| compound | case | method | remark | Arrhenius activation energy referenced to the adsorbed state at 400 °C [eV] | base-10 logarithm of the unimolecular rate constant from the adsorbed state in s⁻¹ at 400 °C | base-10 logarithm of the reactive sticking coefficient, 400 °C |
|---|---|---|---|---|---|---|
| a-SiO2 with an OH site density of 4.1 sites/nm² | reaction O-H* + MoCl5 → O-MoCl4* + HCl at a full inhibitor layer of butanoic acid (bound by nPrCOOH + OH* → C4H7O2* + H2O; 3.4 per nm²), less one molecule per cell,, 1.45 nm² slab cell, gas phase at 10 Pa | transition-state theory on optB88-vdW//r²SCAN+rVV10 | not checked against measurements; an unconfirmed saddle; one patch of a glass that a learned potential made; the slab has a lower form; with estimated vibrations | 0.95 | 6.1 | -2.1 |